Simulation summary

the reaction Mo(EtCp)2* → Mo(EtCp)* + (EtCp)* on Mo(110); rev-vdW-DF2 (remark: this method missed its lab check); activation energy (E_a) relative to the adsorbed reactant state: 0.48 eV
the reaction SiH3SiH2* → SiH3* + SiH2* on Ru(10-15); r2SCAN+rVV10//rev-vdW-DF2 (remark: the same calculation in rev-vdW-DF2 missed its lab check; an adsorbate has partly split; a lower path, on which other bonds change too, may exist); activation energy (E_a) relative to the adsorbed reactant state: 0.36 eV
SiHOH* → OH* + SiH* on hex. MoSi2(10-11) (Si-term.); optB88-vdW//rev-vdW-DF2 (remark: the same calculation in rev-vdW-DF2 missed its lab check); activation energy (E_a) relative to the adsorbed reactant state: 0.23 eV
the reaction SiC* → C* + Si* on Ru/Si-terminated CsCl-type RuSi(110); r2SCAN+rVV10//rev-vdW-DF2 (remark: the same calculation in rev-vdW-DF2 missed its lab check); activation energy (E_a) relative to the adsorbed reactant state: 0.53 eV
SiCl3N(CH3)2(a) → SiCl2N(CH3)2(a) + Cl(a) on NiSi(111)-Ni/Si; rev-vdW-DF2 (remark: this method missed its lab check; the saddle is mainly another motion than the bond's breaking); activation energy (E_a) relative to the adsorbed reactant state: 0.30 eV; transition-state energy referenced to the vapor-phase reactant: -0.43 eV
Pt(CH3)_ad → Pt(CH2)_ad + H_ad on PtSi (011) (Si-terminated, axes b < a < c); r2SCAN+rVV10//rev-vdW-DF2 (remark: the same calculation in rev-vdW-DF2 missed its lab check; the barrier may be too low, as DFT didn't follow the whole path); activation energy (E_a) relative to the adsorbed reactant state: 0.78 eV
elementary step CH2CC* + * → CHCC* + H* on Cu(111); r2SCAN+rVV10//rev-vdW-DF2 (remark: the same calculation in rev-vdW-DF2 missed its lab check); activation energy (E_a) relative to the adsorbed reactant state: 1.43 eV
Ir(CO)2* → Ir(CO)* + CO* on Ir(111); RPBE//rev-vdW-DF2; activation energy (E_a) relative to the adsorbed reactant state: 0.43 eV
scission of chemisorbed W(CH2) into adsorbed W and adsorbed CH2 on tetragonal WSi2(112) terminated by Si; RPBE//rev-vdW-DF2; activation energy (E_a) relative to the adsorbed reactant state: 1.42 eV
reaction Rh(cod)(Cp)* → Rh(cyclo[CH2CH2CHCHCH2CHCHCH])(Cp)* + H* on Rh(111) precovered with 3.8 NH per nm², 1.57 nm² cell, cod: 1,5-cyclooctadiene; optB88-vdW//rev-vdW-DF2 (remark: the same calculation in rev-vdW-DF2 missed its lab check on clean surfaces' barriers); activation energy (E_a) relative to the adsorbed reactant state: 0.77 eV
surface reaction Al(Me-amd)Cl(ads) → Al(Me-amd)(ads) + Cl(ads) on NiAl(110) with mixed Al/Ni termination, Me-amd: N,N'-dimethylacetamidinate; optB88-vdW//rev-vdW-DF2 (remark: the same calculation in rev-vdW-DF2 missed its lab check; the top lies below the separated reactants or products); activation energy (E_a) relative to the adsorbed reactant state: 0.48 eV
reaction Ta((CH3)3CNH)N* → Ta((CH3)3CN)N* + H* on N-terminated ε-TaN(10-11); rev-vdW-DF2 (remark: this method missed its lab check; the barrier may be too low, as DFT didn't follow the whole path); activation energy (E_a) relative to the adsorbed reactant state: 0.94 eV